Simulation summary

rhombohedral Al2O3 (0001) deposited on cubic GeTe (111) was studied in r2SCAN+rVV10 with HSE06 band edges, where its valence band offset of Al2O3 with respect to GeTe equals -3.64 eV and its conduction band offset of Al2O3 with respect to GeTe equals 4.27 eV.
P63/mmc Ti2GaN(0001) on Fm-3m MgO(100) was studied in r2SCAN+rVV10 with HSE06 band edges (remark: this method failed a lab check: a barrier's change between two metals on one substrate), where its electron barrier height equals 2.54 eV and its hole barrier height equals 4.16 eV.